DFT results

When SiH3N(CH3)2 adsorbed on Si-terminated MnP-type RhSi(011) (axes b < a < c) precovered with 7.6 Cl per nm² (1.58 nm² surface supercell) is calculated with rev-vdW-DF2 (remark: this method missed its lab check on clean surfaces; the layer rearranges into a higher form than its reference, and a lower one may exist), the E_ad (negative = bound) is -0.98 eV.